Simulation summary

Task: estimate the r²SCAN ΔSCF on r²SCAN+rVV10 geometries result for an I atom (bonded to Si) of intact adsorbed SiI4 on Ru(0001)-p(2×2)-O (θ = 1/4, hcp sites) (adsorbate coverage of 0.99 per nm²) (remark: its lab check passed, but had no case like this; at best metastable, as a reacted form is lower; a charge-transfer final state, so the main line may lie higher).
Answer: I 3d5/2 BE (vs. E_F, one-point calibration to experiment) 619.24 eV

Q: What does PBEsol ΔSCF on r²SCAN+rVV10 geometries give for an I atom (bonded to Ti) of intact adsorbed TiI4 on clean Si-Co-Si trilayer-terminated CoSi2(111) (adsorbate coverage of 0.91 per nm²) (remark: its lab check passed, but had no case like this; partly dissociated, with a bond stretched by over 18%; at best metastable, as a reacted form is lower)?
A: The I 3d5/2 BE (vs. E_F, one-point calibration to experiment) is 619.14 eV.